Simulation summary

Within HSE06, Zn on Ga's site next to Zn on Ga's site in wurtzite GaN (space group P63mc) (charge -1, spin 1/2, about Cs symmetry, nucleus: Ga with 4 N at 1.93 to 1.96 Å, 4.91 Å from the atom with the most spin, mean of 2 alike) is found to have an e²qQ/h for ⁶⁹Ga of -5.48 MHz, an EFG asymmetry parameter η of 0.38, a N↑ − N↓ in the atom's Voronoi cell of 0.003 electrons, a p-projected spin magnetization within the atom's PAW sphere of 0.002 electrons and an integrated d spin density inside the atomic PAW sphere of 0.003 electrons.
The (Be_Ga–Vac_Ga) defect complex in beta-gallia (charge -1, spin 1/2, on the Ga site with 4 O at a mean 1.84 Å and the Ga site with 6 O at a mean 2.00 Å, about C1 symmetry, nucleus: Ga with 5 O at 1.86 to 2.05 Å, 2.72 Å from the atom with the most spin) was studied in HSE06 (remark: this charge is never the stable one; the ground state is unsure), where its e²qQ/h for ⁶⁹Ga equals 17.8 MHz, its EFG asymmetry parameter η equals 0.82, its N↑ − N↓ in the atom's Voronoi cell equals 0.002 electrons, its s contribution to the site's PAW-sphere spin magnetisation equals -0.001 electrons and its integrated d spin density inside the atomic PAW sphere equals 0.001 electrons.